crystal; space group; case; functional; remark; result
ZnO; P6_3mc, #186; Cu_Zn at a c-type screw threading dislocation, [0001] Burgers vector, [0001] line, energetically preferred core among those found, defect–defect distance along the line 10.4 Å; HSE06 on r²SCAN geometries; the same calculation in r2SCAN missed its lab check in Si; "binding energy to the dislocation (positive if they attract, Fermi level 0.39 eV above the valence band) 1.79 eV; binding energy to the dislocation (positive if they attract, Fermi level 2.42 eV above the valence band) 1.23 eV"
Si; Fd-3m; interstitial He at the Frank partial of interstitial type, Burgers vector 1/3⟨111⟩, line along ⟨110⟩, fault plane (111), core structure: 5/7 ring, with every atom fourfold, one defect per 15.4 Å of line; HSE06 on r²SCAN geometries; the same calculation in r2SCAN missed its lab check; "binding energy to the dislocation (positive if they attract, Fermi level 0.19 eV above the valence band) 0.37 eV; binding energy to the dislocation (positive if they attract, Fermi level 0.8 eV above the valence band) 0.37 eV"
InP; F-43m; Ga on P's site at the P core of the 30° Shockley partial, Burgers vector 1/6⟨112⟩, line along ⟨110⟩, glide plane (111), core structure: glide set, with its core atoms paired along the line, one defect per 16.7 Å of line; DFT (r2SCAN); this method missed its lab check in Si; "binding energy to the dislocation (positive if they attract, Fermi level 0.49 eV above the valence band) 1.30 eV; binding energy to the dislocation (positive if they attract, Fermi level 0.99 eV above the valence band) 1.20 eV"
SiC; F-43m, #216; N_i at the C-terminated core of the Lomer dislocation, Burgers vector 1/2⟨110⟩, line along ⟨110⟩, glide plane (001), core structure: 5/7 ring, one defect per 12.3 Å of line; HSE06 on r²SCAN geometries; "the same calculation in r2SCAN missed its lab check in Si; may be much too strong, as the cell's other dislocations add to the shear; the core shifts or is rebuilt, so it depends on the defects' spacing; the crystal between the cell's cores is strongly sheared"; "binding energy to the dislocation (positive if they attract, Fermi level 0.34 eV above the valence band) 2.66 eV; binding energy to the dislocation (positive if they attract, Fermi level 2.18 eV above the valence band) 3.58 eV"
Ge; Fd-3m; In on Ge's site at the 90° Shockley partial, Burgers vector 1/6⟨112⟩, line along ⟨110⟩, glide plane (111), core structure: glide set, with the double-period reconstruction, one defect per 16.1 Å of line; DFT (r2SCAN); this method missed its lab check in Si; "binding energy to the dislocation (positive if they attract, Fermi level 0.02 eV above the valence band) 0.61 eV; binding energy to the dislocation (positive if they attract, Fermi level 0.24 eV above the valence band) 0.61 eV"
GaSb; F-43m, #216; F interstitial at the Ga-core 90° Shockley partial dislocation, Burgers vector 1/6⟨112⟩, line along ⟨110⟩, glide plane (111), core structure: glide set, with the double-period reconstruction, one defect per 17.3 Å of line; DFT (r2SCAN); "this method missed its lab check in Si; depends on the cell, as carriers may sit on the other dislocation"; "binding energy to the dislocation (positive if they attract, Fermi level 0.07 eV above the valence band) 0.13 eV; binding energy to the dislocation (positive if they attract, Fermi level 0.37 eV above the valence band) 0.13 eV"
AlN; P63mc; Co on Al's site at the threading mixed (a+c) dislocation, Burgers vector 1/3⟨11-23⟩, line along [0001], glide plane (1-100), lowest core structure found, one defect per 10.0 Å of line; DFT (r2SCAN); "this method missed its lab check in Si; may not be converged with the cell's size"; "binding energy to the dislocation (positive if they attract, Fermi level 0.9 eV above the valence band) 1.95 eV; binding energy to the dislocation (positive if they attract, Fermi level 3.58 eV above the valence band) 1.99 eV"
Nb; Im-3m, #229; Nb-site Mo impurity at the screw dislocation (b = 1/2⟨111⟩), b = 1/2⟨111⟩, ξ ∥ ⟨111⟩, defect repeated periodically every 8.5 Å along the line; r²SCAN on PBEsol geometries; "this method missed its lab check in other metals; only the best place tried, as it's hardly bound or is repelled"; binding energy to the dislocation (positive if they attract) -0.01 eV
AlSb; F-43m, #216; Zn interstitial at the Sb-core 30° Shockley partial dislocation, Burgers vector 1/6⟨112⟩, line along ⟨110⟩, glide plane (111), core structure: glide set, with its core atoms paired along the line, one defect per 17.5 Å of line; DFT (r2SCAN); this method missed its lab check in Si; binding energy to the dislocation (positive if they attract, charge 0) 1.41 eV
ZnS; F-43m; Li on Zn's site at the perfect screw dislocation, Burgers vector 1/2⟨110⟩, line along ⟨110⟩, core structure: shuffle set, in the middle of a six-membered ring, one defect per 15.2 Å of line; DFT (r2SCAN); this method missed its lab check in Si; binding energy to the dislocation (positive if they attract, charge -1) 0.47 eV
GaAs; F-43m, #216; H_i at the Ga-terminated core of the Lomer dislocation, Burgers vector 1/2⟨110⟩, line along ⟨110⟩, glide plane (001), core structure: 5/7 ring, one defect per 16.0 Å of line; dielectric-dependent r²SCAN hybrid on r²SCAN geometries; "the same calculation in r2SCAN missed its lab check in Si; includes the potential of a charged line, which depends on the cell; the crystal between the cell's cores is strongly sheared"; binding energy to the dislocation (positive if they attract, charge +1) 1.64 eV
AlAs; F-43m; interstitial Cu at the As core of the 90° Shockley partial, Burgers vector 1/6⟨112⟩, line along ⟨110⟩, glide plane (111), core structure: glide set, with the double-period reconstruction, one defect per 16.1 Å of line; dielectric-dependent r²SCAN hybrid on r²SCAN geometries; "the same calculation in r2SCAN missed its lab check in Si; includes the potential of a charged line, which depends on the cell"; binding energy to the dislocation (positive if they attract, Fermi level at mid-gap, charge -1 at the core and +1 in the bulk) 0.81 eV
GaN; P6_3mc, #186; H_i at a perfect screw dislocation on the basal plane, Burgers vector 1/3⟨11-20⟩, line along ⟨11-20⟩, core structure: shuffle set, in the middle of a six-membered ring, one defect per 12.7 Å of line; DFT (r2SCAN); this method missed its lab check in Si; "binding energy to the dislocation (positive if they attract, charge +1) 1.55 eV; binding energy to the dislocation (positive if they attract, charge -1) 2.16 eV"